- TaMo3Se8 [P-6m2], -1.6% biaxial strain in the (0001) plane: GFN1-xTB (tight binding) (remark: doubtful: it relaxed to a cell whose proportions differ from the given one's by over 8%) N(E) within ~0.4 eV of EF 0.344 states/eV per atom, E(ε) − E(0) 5.053 meV/atom, average of the two in-plane principal stresses (tension taken as positive) -2.685 GPa
- Ba4CoNi3Ga8 intermetallic [Cm, #8]: PBEsol N(E) within ~0.4 eV of EF 0.634 states/eV per atom
- InGeSb [Cm, #8], on the lattice of InSnSb: r2SCAN N(E) within ~0.4 eV of EF 0.449 states/eV per atom
- Sc2ZrNiCu2Ga3 [Amm2, #38]: HISS N(E) within ~0.4 eV of EF 0.334 states/eV per atom
- TiN [P-6m2]: PBEsol N(E) within ~0.4 eV of EF 0.664 states/eV per atom, spin polarisation in the vicinity of the Fermi level 15.53 %, highest spin magnetic moment among all atomic sites 0.338 Bohr magnetons
- HfTa3Nb2Ru6 intermetallic [P4mm, #99]: optB88-vdW N(E) within ~0.4 eV of EF 0.872 states/eV per atom
- calcium cobalt copper boride CaCo3CuB [P6/mmm, #191], -1.5% biaxial strain in the (0001) plane: PBEsol N(E) within ~0.4 eV of EF 1.097 states/eV per atom, spin polarisation in the vicinity of the Fermi level -58.76 %, highest spin magnetic moment among all atomic sites 0.845 Bohr magnetons, E(ε) − E(0) 3.486 meV/atom, average of the two in-plane principal stresses (tension taken as positive) -3.223 GPa
- BaSrAu2Sn intermetallic [Cm, #8]: r2SCAN N(E) within ~0.4 eV of EF 0.331 states/eV per atom, total energy minus that of the Imm2 configuration in which 100% of pairs are unlike -3.012 meV/atom
- lead tantalum zirconium oxide Pb3TaZr2O9 [P-3m1, #164], on the lattice of Pb3TaTi2O9: vdW-DF N(E) within ~0.4 eV of EF 0.293 states/eV per atom
- niobium sulfide NbS2 [P63/mmc, #194]: r2SCAN+D3(BJ) N(E) within ~0.4 eV of EF 0.575 states/eV per atom
- HfPtGe [Pnma], on the lattice of WPtGe: r2SCAN N(E) within ~0.4 eV of EF 0.279 states/eV per atom, G_VRH 103.2 GPa, polycrystalline Young's modulus (Hill) 276.2 GPa, Poisson's ratio (Voigt–Reuss–Hill average) 0.339, isotropic aggregate VP 5.102 km s⁻¹, transverse acoustic velocity vT in polycrystalline form 2.520 km s⁻¹
- Hf3NbRh12 intermetallic [Im-3m, #229], at 8 GPa: r2SCAN N(E) within ~0.4 eV of EF 0.727 states/eV per atom
- HfNb4Se7Te3 [P3m1, #156]: LAK N(E) within ~0.4 eV of EF 0.485 states/eV per atom
- FeSnPb intermetallic [Ima2, #46], spins alternating (100) planes: rMS-RPBEl N(E) within ~0.4 eV of EF 0.771 states/eV per atom, highest spin magnetic moment among all atomic sites 2.303 Bohr magnetons
- indium germanide In8Ge3 [C2/m, #12], +3.6% biaxial strain in the (001) plane: vdW-DF-C09 (remark: doubtful) N(E) within ~0.4 eV of EF 0.447 states/eV per atom
- CaMg5ZnCu [C2/c]: LDA N(E) within ~0.4 eV of EF 0.468 states/eV per atom
- TaMoNiAl9 intermetallic [R3, #146]: PBEsol N(E) within ~0.4 eV of EF 0.469 states/eV per atom
- IrPb [Cmcm]: r2SCAN N(E) within ~0.4 eV of EF 0.533 states/eV per atom, G_VRH 51.93 GPa, polycrystalline Young's modulus (Hill) 139.0 GPa, Poisson's ratio (Voigt–Reuss–Hill average) 0.339, isotropic aggregate VP 3.673 km s⁻¹, transverse acoustic velocity vT in polycrystalline form 1.814 km s⁻¹
- Hf5Se9Te [P3m1, #156], -1% biaxial strain in the (0001) plane: HSE06+D3(BJ) N(E) within ~0.4 eV of EF 0.119 states/eV per atom
- C28H15N5 [P-1, #2], at 1 GPa: optB86b-vdW N(E) within ~0.4 eV of EF 0.100 states/eV per atom
- Mg5Ag6Al intermetallic [Immm, #71]: HSE06 N(E) within ~0.4 eV of EF 0.236 states/eV per atom
- Hf2OsAl3 intermetallic [P63/mmc, #194]: LDA (VWN) N(E) within ~0.4 eV of EF 0.660 states/eV per atom
- SrAuIn [Pnma]: r2SCAN+SOC N(E) within ~0.4 eV of EF 0.462 states/eV per atom
- CrMoP2 [P-6m2], P-6m2 order with 19% unlike pairs: vdW-DF-cx N(E) within ~0.4 eV of EF 0.553 states/eV per atom